Within r²SCAN, MgCoGa (No. 74) (remark: metallic, and in good metals electrons carry most of the heat) is found to have a B/G ratio of 1.46, a longitudinal sound velocity vL of 5.86 km s⁻¹, a transverse acoustic velocity of 3.51 km s⁻¹, a mean acoustic wave velocity of 3.88 km s⁻¹, a Debye temp. of 472 K and a minimum phonon thermal conductivity of 1.2 W/(m K).

MnNi₂Cu (No. 123) was studied in r²SCAN, where its abs(CQ) for Ni equals 4.76 MHz, its highest NQR transition frequency for Ni equals 2.38 MHz, its principal component of the electric field gradient at the copper site equals 0.95 ×10²¹ V/m², its Cu-site field-gradient asymmetry parameter equals 0.00, its abs(CQ) for Cu equals 5.04 MHz and its highest NQR transition frequency for Cu equals 2.52 MHz.

Within r²SCAN, Hf3RhIr2 (P4/mmm) is found to have an interband ε2 at 0.5 eV of 50, an interband ε2 at 0.75 eV of 34, an interband ε2 at 1 eV of 21, an interband ε2 at 1.25 eV of 17, an interband ε2 at 1.5 eV of 17 and an interband ε2 at 2 eV of 12.

Within r²SCAN, Rh₂NiGa (No. 123) is found to have a Fermi-level density of states of 0.49 per eV per atom.

Within r²SCAN, Mn₂RhGe (No. 216) is found to have a Mn 3d contribution to N(EF) in states per eV per Mn atom of 0.36, a Rh 4d contribution to N(EF) in states per eV per Rh atom of 0.41, a Ge 4s contribution to N(EF) in states per eV per Ge atom of 0.043 and a Ge 4p contribution to N(EF) in states per eV per Ge atom of 0.31.

Within r²SCAN, Ni3Rh2Pt6 (P-1) is found to have a net magnetization of 0.56 T and a spin polarization at EF of -40 %.

Within r²SCAN, Mg4PdPt3 (R-3m) is found to have a Pd 4d orbital occupancy per atom of 9.6, a normalized first moment of the occupied Pd 4d projected density of states about EF of -3.24 eV, a Pt 5d orbital occupancy per atom of 9.4 and a normalized first moment of the occupied Pt 5d projected density of states about EF of -3.38 eV.

Within r²SCAN, Cu3Sn4 (C2/m) is found to have a Fermi-level density of states of 0.33 per eV per atom.